DFT results

Q: What does Stillinger-Weber (force field) give for Hg2Zn3Se2STe2 [Cm]?
A: The transverse speed of sound in a polycrystal is 1.940 km/s and the elastic Debye temperature is 217.8 K.

Q: What does EAM (force field) give for FeNi2Pt4 [Immm]?
A: The transverse speed of sound in a polycrystal is 1.851 km/s and the elastic Debye temperature is 264.1 K.

Task: estimate the PET-OMAD-S (machine-learned potential) result for La6SbBi2As3 [C2].
Answer: transverse speed of sound in a polycrystal 1.430 km/s and elastic Debye temperature 151.3 K

Q: What does r2SCAN meta-GGA give for Sc3Hf2ZrRu3Ir3 [Imm2]?
A: The transverse speed of sound in a polycrystal is 2.810 km/s and the elastic Debye temperature is 364.2 K.

Q: What does MACE-MPA-0 (machine-learned potential) give for YLuSc2InN5 [C2]?
A: The transverse speed of sound in a polycrystal is 4.284 km/s and the elastic Debye temperature is 603.4 K.

Q: What does DFT (PBEsol) give for Rb3K2CuAsP [R3m]?
A: The transverse speed of sound in a polycrystal is 1.632 km/s and the elastic Debye temperature is 172.8 K.

Q: What does DFT (PBEsol) give for Zn2Ge2Sb3As [C2]?
A: The transverse speed of sound in a polycrystal is 2.297 km/s and the elastic Debye temperature is 255.1 K.

Q: What does PET-MAD-S 1.6 (machine-learned potential) give for Na5AuBrCl3 [Cm]?
A: The transverse speed of sound in a polycrystal is 1.975 km/s and the elastic Debye temperature is 227.9 K.

Q: What does DFT (PBEsol) give for Co4Ni3 [P63/m]?
A: The transverse speed of sound in a polycrystal is 3.440 km/s and the elastic Debye temperature is 524.2 K.

Task: estimate the SevenNet-l3i5 (machine-learned potential) result for TiCuNi4 [R3m].
Answer: transverse speed of sound in a polycrystal 3.073 km/s and elastic Debye temperature 449.0 K

Task: estimate the r2SCAN meta-GGA result for Y5ScGa2O2 [Amm2].
Answer: transverse speed of sound in a polycrystal 3.147 km/s and elastic Debye temperature 380.2 K

Task: estimate the DFT (PBEsol) result for Ti5NbCo4 [P4/mmm].
Answer: transverse speed of sound in a polycrystal 2.425 km/s and elastic Debye temperature 341.9 K

Task: estimate the PET-OMat-S (machine-learned potential) result for IrNi6Cu2Ag3 [Immm].
Answer: transverse speed of sound in a polycrystal 2.279 km/s and elastic Debye temperature 324.7 K

Q: What does MACE-MPA-0 (machine-learned potential) give for Sr12Ag3Pt [R-3]?
A: The transverse speed of sound in a polycrystal is 1.491 km/s and the elastic Debye temperature is 138.1 K.

Q: What does PET-OMat-S (machine-learned potential) give for CoNiCu2 [C2/m]?
A: The transverse speed of sound in a polycrystal is 2.553 km/s and the elastic Debye temperature is 380.0 K.

Q: What does PET-OMat-S (machine-learned potential) give for Sr4CdInAg8Ga6 [I-42m]?
A: The transverse speed of sound in a polycrystal is 1.376 km/s and the elastic Debye temperature is 161.8 K.